Simulation summary

formula & symmetry & system & functional & largest PM-state long-lived site magnetic moment along one axis calculated with DMFT [Bohr magnetons] \\
\hline
VAl$_2$O$_5$ & No. 63 & double counting: following, kelvin: 600 & r²SCAN+DMFT at 600 K, paramagnetic & 0.98 \\